First-principles data

| crystal | case | functional | remark | result |
|---|---|---|---|---|
| reaction HCOOH* + Br* → HCOO* + HBr* on Mo(321) precovered with 6.3 Br per nm² | 1.11 nm² cell | RPBE//rev-vdW-DF2 | the layer rearranges into a higher form than its reference, and a lower one may exist | activation barrier from reactants adsorbed at infinite separation 1.40 eV; reverse barrier referenced to the products adsorbed separately 1.05 eV |
| La-Nb co-doped Pbcn HfO$_{2}$ (6.25 cat.% La, 6.25 cat.% Nb) | clamped to the polar phase's (001) plane at -2% biaxial strain, in its own lowest orientation, one quasi-random Hf28La2Nb2O64 cell | r2SCAN+rVV10 | - | mean net Bader charge of La 2.17 e; mean net Bader charge of Hf 2.73 e; mean net Bader charge of Nb 2.88 e; mean net Bader charge of O -1.35 e |
| Mg-doped polar orthorhombic Hf$_{0.5}$Zr$_{0.5}$O$_{2}$ (Pca2₁) with Mg on 6.25% of cation sites and charge-compensating vacancies on 3.12% of O sites | (001) film at 0% biaxial strain, one quasi-random Hf15Zr15Mg2O62 cell, uniform polarization reversal through the tetragonal structure | PBEsol | the same calculation in r2SCAN+rVV10 missed its lab check; the tetragonal structure is distorted; real films switch at far lower fields | intrinsic coercive field from the maximum slope of the switching path, forward 11.2 MV/cm; E$_{c}$,int from the path's maximum slope, backward direction 8.5 MV/cm |
| amorphous In-Ga-Zn oxide (In:Ga:Zn = 2:3:1) | In atom (bonded to 5 O; 1.96 Å from the defect) at an O vacancy (charge +2; the missing O was bonded to 4 In; nearest metals In at 2.0 Å, In at 2.3 Å, In at 2.3 Å, In at 2.4 Å and Ga at 3.8 Å) | r²SCAN | not checked against measurements; a learned potential made the glass; includes a lasting rearrangement of the glass; without the cell's charged background, about 0.2 eV higher per unit of positive charge; with the core hole its sign may differ | initial-state In 1s core-level shift (CLS) from the mean In binding energy in the defect-free film 0.22 eV; initial-state contribution to the In 1s binding energy shift, referenced to the same atom with no defect present -0.17 eV |
| amorphous oxide of Ga and Zn in the atomic ratio 1:1 | O atom (bonded to 3 Ga; 3.77 Å from the defect) at interstitial H (charge -1; as a hydroxyl; nearest metals Zn at 2.2 Å, Ga at 2.5 Å, Zn at 2.5 Å, Zn at 2.7 Å and Ga at 3.0 Å) | r²SCAN | not checked against measurements; a learned potential made the glass; metals trap two of the electrons; without the cell's charged background, about 0.2 eV higher per unit of positive charge; with the core hole its sign may differ | initial-state O 1s core-level shift (CLS) from the mean O binding energy in the defect-free film 0.49 eV; initial-state contribution to the O 1s binding energy shift, referenced to the same atom with no defect present -0.06 eV |
| zinc-blende ZnS(110), with one H2S for each top Zn, a third of them split into SH and H | etch step *Zn + *SH + HF(g) + H2O(g) → *Zn-F + H2O(g) + H2S(g) (HF turning SH into H2S, with H2O as the proton's relay), 1.22 nm² cell | r2SCAN+rVV10 | not checked against measurements; the product is barely a minimum; the reference surface relaxed to a lower form | energy change from the separated reactants to the products as adsorbed, desorption not included -0.10 eV |
| amorphous oxide of In and Ga in the atomic ratio 1:5 | O atom (bonded to 3 Ga at 1.84 to 1.92 Å), defect-free, quenched sample 3 | r²SCAN | such values missed their lab check; a learned potential made the glass | electric quadrupole coupling constant C_Q of the O-17 nucleus 7.16 MHz; quadrupolar asymmetry parameter η$_{Q}$ 0.27 |
| amorphous oxide of In and Zn in the atomic ratio 2:1 | O atom (bonded to 4 In; 3.50 Å from the defect) at interstitial H (charge -1; as a hydroxyl; nearest metals In at 2.4 Å, In at 2.5 Å, In at 2.6 Å, Zn at 2.6 Å and In at 2.9 Å) | r²SCAN | such values missed their lab check; a learned potential made the glass; the structure isn't a minimum in HSE06; it may ionize in a larger cell; metals trap two of the electrons, and in HSE06 such forms are almost never as stable as charge +1; includes a lasting rearrangement of the glass | electric quadrupole coupling constant C_Q of the O-17 nucleus -2.84 MHz; quadrupolar asymmetry parameter η$_{Q}$ 0.67 |